Simulation summary

F-covered InP(110) at a coverage of 20.4 F atoms/nm², starting from the clean surface, 1.47 nm² surface cell
functional: r2SCAN+rVV10
remark: a rebuilt layer, which a real surface needn't reach; from a provisional projection
mean F-P ICOHP (added F bonded to 1 P): -9.35 eV
mean F-P bond order ICOBI (added F bonded to 1 P): 0.71